DFT results

## ordered RuGa0.5Al0.5 (P4/mmm, tetragonal)
revTPSS results
formation energy from the elements: -0.5 eV per atom

## AlNi2Pd (P4/mmm, tetragonal)
HSE03 results
magnetic moment: 0.3 μ_B/atom